DFT results

Si0.5Ge0.5(001)/SiO2 interface with Si0.5Ge0.5 pseudomorphically strained to Si, Si dangling bond (backed by two Si and one Ge, a model of the Pb1 centre) near the interface, 1.0 Å into the Si0.5Ge0.5 from interface 1, total charge 0, reaction: Si• + H2 → Si-H + H
functional: HSE06 + transition-state theory with a kT/h prefactor
remark: one path at one site in one model; this method missed its lab check
log10 of the ZPE-corrected forward rate constant in s⁻¹ at 125 °C: -0.9
log10 of the ZPE-corrected forward rate constant in s⁻¹ at 400 °C: 5.0
log10(k_rev/s⁻¹) with zero-point energy correction at 125 °C: 10.9
log10(k_rev/s⁻¹) with zero-point energy correction at 400 °C: 12.0